Computed values

Formula, Symmetry, System, Functional, Result
CrF6W, "R-3, rhombohedral", -, PET-OMat-S (machine-learned potential), average volume per atom 15.4 Å³/atom
Ag5ClSe2, "C2/m, monoclinic", +1.6% biaxial strain in the (001) plane, r²SCAN, hole eff. mass (directional harmonic avg.) 0.716 m_0; E_strain 2.699 meV/atom; mean in-plane normal stress in the tension-positive convention 1.278 GPa